r2SCAN predicts that Cu6AgZn6 (I4/mmm) has a spin polarisation of the current, negative for the minority spin of 0.00 %, a lowest plasma frequency of any direction of 7.74 eV, a highest plasma frequency of any direction of 8.90 eV, a resistivity times mean free path of 8.5 10⁻¹⁶ Ω m², a resistivity times mean free path, along the best axis of 7.7 10⁻¹⁶ Ω m² and a resistivity times mean free path, along the worst axis of 10.6 10⁻¹⁶ Ω m².

r2SCAN gives In3Se4 (R-3m) a spin polarisation of the current, negative for the minority spin of 0.00 %, a lowest plasma frequency of any direction of 1.32 eV, a highest plasma frequency of any direction of 3.99 eV, a resistivity times mean free path of 38.3 10⁻¹⁶ Ω m², a resistivity times mean free path, along the best axis of 27.0 10⁻¹⁶ Ω m² and a resistivity times mean free path, along the worst axis of 237.2 10⁻¹⁶ Ω m².

r2SCAN+rVV10 gives KMg2Bi2 (I4/mmm) a spin polarisation of the current, negative for the minority spin of 0.00 %, a root-mean-square Fermi velocity of 4.13 10⁵ m/s, a lowest plasma frequency of any direction of 2.13 eV, a resistivity times mean free path of 27.7 10⁻¹⁶ Ω m², a resistivity times mean free path, along the best axis of 14.5 10⁻¹⁶ Ω m² and a resistivity times mean free path, along the worst axis of 50.7 10⁻¹⁶ Ω m².

r2SCAN predicts that Ga3InAu2 (P-4m2) has a spin polarisation of the current, negative for the minority spin of 0.00 %, a lowest plasma frequency of any direction of 7.26 eV, a highest plasma frequency of any direction of 7.32 eV, a resistivity times mean free path of 11.4 10⁻¹⁶ Ω m², a resistivity times mean free path, along the best axis of 11.3 10⁻¹⁶ Ω m² and a resistivity times mean free path, along the worst axis of 11.5 10⁻¹⁶ Ω m².

r2SCAN+rVV10 predicts that ZrTb3S6 (Pnnm) has a spin polarisation of the current, negative for the minority spin of 0.00 %, a root-mean-square Fermi velocity of 3.28 10⁵ m/s, a lowest plasma frequency of any direction of 0.94 eV, a resistivity times mean free path of 56.5 10⁻¹⁶ Ω m², a resistivity times mean free path, along the best axis of 24.9 10⁻¹⁶ Ω m² and a resistivity times mean free path, along the worst axis of 167.4 10⁻¹⁶ Ω m².

r2SCAN gives Rh5Si3 (Pbam) a spin polarisation of the current, negative for the minority spin of 0.00 %, a lowest plasma frequency of any direction of 2.18 eV, a highest plasma frequency of any direction of 3.06 eV, a resistivity times mean free path of 19.1 10⁻¹⁶ Ω m², a resistivity times mean free path, along the best axis of 16.4 10⁻¹⁶ Ω m² and a resistivity times mean free path, along the worst axis of 28.5 10⁻¹⁶ Ω m².

r2SCAN predicts that B2CN (Pmma) has a spin polarisation of the current, negative for the minority spin of 0.00 %, a lowest plasma frequency of any direction of 1.14 eV, a highest plasma frequency of any direction of 7.22 eV, a resistivity times mean free path of 16.2 10⁻¹⁶ Ω m², a resistivity times mean free path, along the best axis of 10.4 10⁻¹⁶ Ω m² and a resistivity times mean free path, along the worst axis of 298.6 10⁻¹⁶ Ω m².

r2SCAN+rVV10 gives Po3Se4 (P-1) a spin polarisation of the current, negative for the minority spin of 0.00 %, a root-mean-square Fermi velocity of 2.57 10⁵ m/s, a lowest plasma frequency of any direction of 0.30 eV, a resistivity times mean free path of 746.9 10⁻¹⁶ Ω m², a resistivity times mean free path, along the best axis of 452.1 10⁻¹⁶ Ω m² and a plasma frequency along a of 0.44 eV.

r2SCAN predicts that Sn4As3Se (I4/mmm) has a spin polarisation of the current, negative for the minority spin of 0.00 %, a lowest plasma frequency of any direction of 5.67 eV, a highest plasma frequency of any direction of 6.24 eV, a resistivity times mean free path of 15.6 10⁻¹⁶ Ω m², a resistivity times mean free path, along the best axis of 14.8 10⁻¹⁶ Ω m² and a resistivity times mean free path, along the worst axis of 16.0 10⁻¹⁶ Ω m².

r2SCAN predicts that AgTe2 (P-3m1) has a spin polarisation of the current, negative for the minority spin of 0.00 %, a lowest plasma frequency of any direction of 6.40 eV, a highest plasma frequency of any direction of 7.71 eV, a resistivity times mean free path of 11.2 10⁻¹⁶ Ω m², a resistivity times mean free path, along the best axis of 9.4 10⁻¹⁶ Ω m² and a resistivity times mean free path, along the worst axis of 12.5 10⁻¹⁶ Ω m².

r2SCAN+rVV10 predicts that ZnLiGe2N4 (I-4) has a spin polarisation of the current, negative for the minority spin of -100 %, a root-mean-square Fermi velocity of 1.89 10⁵ m/s, a lowest plasma frequency of any direction of 1.59 eV, a resistivity times mean free path of 43.0 10⁻¹⁶ Ω m², a resistivity times mean free path, along the best axis of 41.8 10⁻¹⁶ Ω m² and a resistivity times mean free path, along the worst axis of 43.6 10⁻¹⁶ Ω m².

r2SCAN predicts that YNi2 (Fd-3m) has a spin polarisation of the current, negative for the minority spin of 0.00 %, a lowest plasma frequency of any direction of 2.97 eV, a highest plasma frequency of any direction of 2.97 eV, a resistivity times mean free path of 22.4 10⁻¹⁶ Ω m², a resistivity times mean free path, along the best axis of 22.4 10⁻¹⁶ Ω m² and a resistivity times mean free path, along the worst axis of 22.4 10⁻¹⁶ Ω m².

r2SCAN gives ZrLu3N4 (C2/m) a spin polarisation of the current, negative for the minority spin of 0.00 %, a lowest plasma frequency of any direction of 3.74 eV, a highest plasma frequency of any direction of 4.72 eV, a resistivity times mean free path of 20.8 10⁻¹⁶ Ω m², a resistivity times mean free path, along the best axis of 18.1 10⁻¹⁶ Ω m² and a resistivity times mean free path, along the worst axis of 28.7 10⁻¹⁶ Ω m².

r2SCAN predicts that Sc3NCl3 (I4_132) has a spin polarisation of the current, negative for the minority spin of 0.00 %, a lowest plasma frequency of any direction of 2.06 eV, a highest plasma frequency of any direction of 2.06 eV, a resistivity times mean free path of 25.8 10⁻¹⁶ Ω m², a resistivity times mean free path, along the best axis of 25.8 10⁻¹⁶ Ω m² and a resistivity times mean free path, along the worst axis of 25.8 10⁻¹⁶ Ω m².

r2SCAN gives La4Te3I2 (P-3m1) a spin polarisation of the current, negative for the minority spin of 0.00 %, a lowest plasma frequency of any direction of 0.34 eV, a highest plasma frequency of any direction of 3.52 eV, a resistivity times mean free path of 31.2 10⁻¹⁶ Ω m², a resistivity times mean free path, along the best axis of 21.0 10⁻¹⁶ Ω m² and a root-mean-square Fermi velocity of 4.73 10⁵ m/s.

r2SCAN predicts that Li12Al3Si4 (I-43d) has a spin polarisation of the current, negative for the minority spin of 0.00 %, a lowest plasma frequency of any direction of 2.74 eV, a highest plasma frequency of any direction of 2.74 eV, a resistivity times mean free path of 26.7 10⁻¹⁶ Ω m², a resistivity times mean free path, along the best axis of 26.7 10⁻¹⁶ Ω m² and a resistivity times mean free path, along the worst axis of 26.7 10⁻¹⁶ Ω m².

r2SCAN gives tetragonal tin monophosphide a spin polarisation of the current, negative for the minority spin of 0.00 %, a lowest plasma frequency of any direction of 2.86 eV, a highest plasma frequency of any direction of 8.84 eV, a resistivity times mean free path of 12.7 10⁻¹⁶ Ω m², a resistivity times mean free path, along the best axis of 9.0 10⁻¹⁶ Ω m² and a resistivity times mean free path, along the worst axis of 71.7 10⁻¹⁶ Ω m².

r2SCAN+D4 gives AsTe2 (P-3m1) a spin polarisation of the current, negative for the minority spin of 0.00 %, a root-mean-square Fermi velocity of 12.66 10⁵ m/s, a plasma frequency along a of 8.76 eV, a plasma frequency along b of 8.76 eV, a plasma frequency along c of 9.95 eV and a lowest plasma frequency of any direction of 8.76 eV.

r2SCAN+rVV10 predicts that Lu2PSe (R-3m) has a spin polarisation of the current, negative for the minority spin of 0.00 %, a root-mean-square Fermi velocity of 8.09 10⁵ m/s, a lowest plasma frequency of any direction of 4.13 eV, a resistivity times mean free path of 17.2 10⁻¹⁶ Ω m², a resistivity times mean free path, along the best axis of 15.1 10⁻¹⁶ Ω m² and a resistivity times mean free path, along the worst axis of 23.6 10⁻¹⁶ Ω m².

r2SCAN predicts that Cu3Zn2Ga (P2/c) has a spin polarisation of the current, negative for the minority spin of 0.00 %, a lowest plasma frequency of any direction of 7.99 eV, a highest plasma frequency of any direction of 8.31 eV, a resistivity times mean free path of 8.8 10⁻¹⁶ Ω m², a resistivity times mean free path, along the best axis of 8.4 10⁻¹⁶ Ω m² and a resistivity times mean free path, along the worst axis of 9.4 10⁻¹⁶ Ω m².

r2SCAN gives ReW2Hf (Fm-3m) a spin polarisation of the current, negative for the minority spin of 0.00 %, a lowest plasma frequency of any direction of 6.37 eV, a highest plasma frequency of any direction of 6.37 eV, a resistivity times mean free path of 11.7 10⁻¹⁶ Ω m², a resistivity times mean free path, along the best axis of 11.7 10⁻¹⁶ Ω m² and a resistivity times mean free path, along the worst axis of 11.7 10⁻¹⁶ Ω m².

r2SCAN predicts that In2CdBiO6 (R3) has a spin polarisation of the current, negative for the minority spin of -48 %, a lowest plasma frequency of any direction of 1.35 eV, a highest plasma frequency of any direction of 1.40 eV, a resistivity times mean free path of 62.2 10⁻¹⁶ Ω m², a resistivity times mean free path, along the best axis of 54.6 10⁻¹⁶ Ω m² and a resistivity times mean free path, along the worst axis of 66.8 10⁻¹⁶ Ω m².

r2SCAN gives GaZr2N (P6_3/mmc) a spin polarisation of the current, negative for the minority spin of 0.00 %, a lowest plasma frequency of any direction of 3.42 eV, a highest plasma frequency of any direction of 4.16 eV, a resistivity times mean free path of 18.0 10⁻¹⁶ Ω m², a resistivity times mean free path, along the best axis of 17.2 10⁻¹⁶ Ω m² and a resistivity times mean free path, along the worst axis of 19.9 10⁻¹⁶ Ω m².

r2SCAN+rVV10 gives Sc3Se2S2 (C2/m) a spin polarisation of the current, negative for the minority spin of 0.00 %, a root-mean-square Fermi velocity of 4.90 10⁵ m/s, a lowest plasma frequency of any direction of 2.87 eV, a resistivity times mean free path of 25.1 10⁻¹⁶ Ω m², a resistivity times mean free path, along the best axis of 21.0 10⁻¹⁶ Ω m² and a resistivity times mean free path, along the worst axis of 30.1 10⁻¹⁶ Ω m².

r2SCAN gives SnCdCu4 (P-6m2) a spin polarisation of the current, negative for the minority spin of 0.00 %, a lowest plasma frequency of any direction of 5.26 eV, a highest plasma frequency of any direction of 7.18 eV, a resistivity times mean free path of 14.2 10⁻¹⁶ Ω m², a resistivity times mean free path, along the best axis of 12.1 10⁻¹⁶ Ω m² and a resistivity times mean free path, along the worst axis of 21.3 10⁻¹⁶ Ω m².

r2SCAN predicts that Pt5Te4 (P2_1/c) has a spin polarisation of the current, negative for the minority spin of 0.00 %, a lowest plasma frequency of any direction of 2.80 eV, a highest plasma frequency of any direction of 3.59 eV, a resistivity times mean free path of 25.9 10⁻¹⁶ Ω m², a resistivity times mean free path, along the best axis of 22.0 10⁻¹⁶ Ω m² and a resistivity times mean free path, along the worst axis of 31.9 10⁻¹⁶ Ω m².

r2SCAN+rVV10 gives Tb5S7 (C2/m) a spin polarisation of the current, negative for the minority spin of 0.00 %, a root-mean-square Fermi velocity of 6.25 10⁵ m/s, a lowest plasma frequency of any direction of 0.99 eV, a resistivity times mean free path of 64.1 10⁻¹⁶ Ω m², a resistivity times mean free path, along the best axis of 28.8 10⁻¹⁶ Ω m² and a resistivity times mean free path, along the worst axis of 279.0 10⁻¹⁶ Ω m².

r2SCAN gives Hf2CO (P4/mmm) a spin polarisation of the current, negative for the minority spin of 0.00 %, a lowest plasma frequency of any direction of 6.89 eV, a highest plasma frequency of any direction of 7.58 eV, a resistivity times mean free path of 8.4 10⁻¹⁶ Ω m², a resistivity times mean free path, along the best axis of 7.4 10⁻¹⁶ Ω m² and a resistivity times mean free path, along the worst axis of 9.0 10⁻¹⁶ Ω m².

r2SCAN+rVV10 gives GaIn (P4/mmm) a spin polarisation of the current, negative for the minority spin of 0.00 %, a root-mean-square Fermi velocity of 16.31 10⁵ m/s, a lowest plasma frequency of any direction of 10.88 eV, a resistivity times mean free path of 6.8 10⁻¹⁶ Ω m², a resistivity times mean free path, along the best axis of 6.7 10⁻¹⁶ Ω m² and a resistivity times mean free path, along the worst axis of 7.0 10⁻¹⁶ Ω m².

r2SCAN+rVV10 predicts that In3MgN4 (P-43m) has a spin polarisation of the current, negative for the minority spin of 0.00 %, a root-mean-square Fermi velocity of 3.05 10⁵ m/s, a lowest plasma frequency of any direction of 2.89 eV, a resistivity times mean free path of 18.6 10⁻¹⁶ Ω m², a resistivity times mean free path, along the best axis of 18.6 10⁻¹⁶ Ω m² and a resistivity times mean free path, along the worst axis of 18.6 10⁻¹⁶ Ω m².

r2SCAN predicts that ScB4 (P4/mbm) has a spin polarisation of the current, negative for the minority spin of 0.00 %, a lowest plasma frequency of any direction of 2.77 eV, a highest plasma frequency of any direction of 4.08 eV, a resistivity times mean free path of 28.0 10⁻¹⁶ Ω m², a resistivity times mean free path, along the best axis of 18.3 10⁻¹⁶ Ω m² and a resistivity times mean free path, along the worst axis of 38.0 10⁻¹⁶ Ω m².

r2SCAN predicts that ZnCu3 (I4/mmm) has a spin polarisation of the current, negative for the minority spin of 0.00 %, a lowest plasma frequency of any direction of 9.28 eV, a highest plasma frequency of any direction of 9.64 eV, a resistivity times mean free path of 6.8 10⁻¹⁶ Ω m², a resistivity times mean free path, along the best axis of 6.5 10⁻¹⁶ Ω m² and a resistivity times mean free path, along the worst axis of 6.9 10⁻¹⁶ Ω m².